Simulation summary

Q: What does MACE-MPA-0 (machine-learned potential) give for Cr3Fe2Al6 (Immm)?
A: The volume is 14.1 Å3/atom.

Task: estimate the r2SCAN result for the point defect V(P)^{0} (site 4 of 4) in ordered In0.875Ga0.125P0.75Sb0.25 (Cm) (supercell size: 32 atoms).
Answer: mean radial displacement of the defect's first coordination shell (positive outward) -0.124 angstrom and maximum host-atom displacement Δr_max 0.442 angstrom